r2SCAN+rVV10//rev-vdW-DF2 run on C2H5* + O* → C2H4* + OH* on Mo(111) (remark: the same calculation in rev-vdW-DF2 missed its lab check) finished: activation energy relative to the separately adsorbed reactants = 1.05 eV
r2SCAN+rVV10//rev-vdW-DF2 run on Ir(CH2CHCH2)2* + O* → Ir(CH2CHCH2)* + CH2CH(CH2)O* on Ir(111) (remark: the same calculation in rev-vdW-DF2 missed its lab check; the barrier may be far too high, as the path may not begin at the reactant's lowest pose; only an estimate, as no saddle converged) finished: activation energy relative to the separately adsorbed reactants = 2.00 eV
rev-vdW-DF2 run on CH3CHC(O)CHCHC* + O* → CH2CHC(O)CHCHC* + OH* on Rh(211) (remark: this method missed its lab check) finished: activation energy relative to the separately adsorbed reactants = 1.24 eV
r2SCAN+rVV10//rev-vdW-DF2 run on reaction Ru(C2H5)Cp(CO)2* + O* → Ru(CH3CH)Cp(CO)2* + OH* on Ru(10-15) (remark: the same calculation in rev-vdW-DF2 missed its lab check) finished: activation energy relative to the separately adsorbed reactants = 2.75 eV
optB88-vdW//rev-vdW-DF2 run on reaction Sc(Me-amd)3* + H* → Sc(Me-amd)2* + HMe-amd* on Al/Sc-terminated Al3Sc(111), HMe-amd: N,N'-dimethylacetamidine, Me-amd: N,N'-dimethylacetamidinate (remark: the same calculation in rev-vdW-DF2 missed its lab check; the saddle is only one stage's, and another may be higher; DFT didn't follow the whole path) finished: activation energy relative to the separately adsorbed reactants = 1.36 eV
r2SCAN+rVV10//rev-vdW-DF2 run on the reaction AlH(CH3)2* + TaBr5* → AlH(CH3)2Br* + TaBr4* on Al-terminated Al3Ta(110) (remark: the same calculation in rev-vdW-DF2 missed its lab check; further bonds break past the saddle) finished: activation energy relative to the separately adsorbed reactants = 0.29 eV